Computed values

With DFT-r2SCAN, we obtain for a (001)-oriented surface of La<sub>2</sub>AuSn<sub>2</sub> (C2/m) (La-terminated, with Sn beneath) a workfunction of 3.10 eV.
Calculations on the (101) surface of TiAl3 (I4/mmm) (ending in half a plane of Al over Al, Ti, Al, Al, Al and Al) with DFT-r2SCAN yield a workfunction of 4.43 eV.
Calculations on a (111)-oriented surface of L12 ScIr<sub>3</sub> (ScIr<sub>3</sub>-terminated, with ScIr<sub>3</sub> beneath) with DFT-r2SCAN yield a workfunction of 4.50 eV.
With DFT-r2SCAN, we obtain for the (301) surface of Al8Ge (I4/mmm) (ending in Al8Ge over Al8Ge) a workfunction of 4.14 eV.